| formula | system | theory | quadrupole coupling eQVzz/h of ²⁷Al [MHz] | field-gradient asymmetry η | net spin on the atom (in its Voronoi cell) [electrons] | net s spin on the atom (in its PAW sphere) [electrons] | net p spin on the atom (in its PAW sphere) [electrons] | net d spin on the atom (in its PAW sphere) [electrons] |
|---|---|---|---|---|---|---|---|---|
| AlN | lithium–silicon complex (Li_Al–Si_Al), charge 0, spin 1/2, about C1 symmetry, nucleus: Al with 4 N at 1.87 to 1.91 Å, 1.89 Å from the atom with the most spin, the higher in isotropic coupling's size of 2 such | HSE06 hybrid DFT | 5.09 | 0.48 | -0.003 | -0.003 | -0.005 | 0.003 |